Calculated properties

| formula | system | functional | remark | binding energy (positive if bound) relative to 2 separate atoms of interstitial H 4.7 Å into the monoclinic HfO2 (Fermi level at the VBM of monoclinic HfO2) [eV] |
|---|---|---|---|---|
| V_O + 2 H near the m-HfO2(001)/a-SiO2 interface | 0.7 Å from interface 1 in m-HfO2 | HSE06 | one site in one model; the passivant doesn't stay bonded at the defect; a nearby site is lower; a lower state of another sort isn't counted; its depth differs with its charge; not checked against measurements | -0.22 |